Simulation summary

With r²SCAN+rVV10 with HSE06 band edges, we obtain for monolayer HfNI stacked on monolayer WS$_{2}$ (remark: this method failed a lab check: barrier for holes) a band offset VBM(WS$_{2}$) − VBM(HfNI) of -0.610 eV. Calculations on the I4$_{1}$/amd HfSiO$_{4}$(100)/P4$_{3}$2$_{1}$2 Y$_{2}$Ge$_{2}$O$_{7}$(100) interface with r²SCAN+rVV10 with HSE06 band edges yield a band offset VBM(HfSiO$_{4}$) − VBM(Y$_{2}$Ge$_{2}$O$_{7}$) of 0.250 eV and a band offset CBM(HfSiO$_{4}$) − CBM(Y$_{2}$Ge$_{2}$O$_{7}$) of 1.71 eV.